Simulation summary

Crystal & System & Method & Remark & Bader charge of He [e] & Largest displacement of an atom of the glass [Å] & Strain energy of the glass [eV] \\
\hline
hydrogenated amorphous silicon carbonitride (SiCN:H) with 21% H (modelled as Si46N32C26H28) & one He atom, at one cell's lowest site, centred 2.23 Å from the nearest atom of the undisturbed glass, closest contact He to H 2.23 Å, at rest & r2SCAN+rVV10 & the glass is a bond-switching model & -0.01 & 0.02 & 0.00 \\